Simulation summary

We ran r²SCAN on tetragonal MgPd8 (I4/mmm) and found that its nearest neighbours (Mg–Pd) is 2.76 Å and its nearest neighbours (Pd–Pd) is 2.76 Å.